At the r2SCAN level, the (100) facet of intermetallic RuIr3Co [C2/m] (9.7 Å thick layer) (remark: doubtful) shows a vacuum work function of 4.96 eV.
According to HSE06, the (100) surface of GaAs [P42/mnm] (6.9 Å film) has an average distance from each atom to its closest neighbor of 2.409 Å, an extent of the slab's atomic coordinates along the surface normal of 4.704 Å and a smallest interatomic separation of 2.376 Å.
According to r2SCAN, the (010) surface of CsBC2F8 [P21/m] (7.5 Å film) has a calculated bandgap energy of 7.14 eV.
According to r2SCAN, N_O (site 3 of 8) in Ti3SeO8 [P1] (1 out of 24) has a calculated maximum gap around the Fermi energy of 1.185 eV and a calculated energy separation between the highest filled and lowest empty states of 1.185 eV.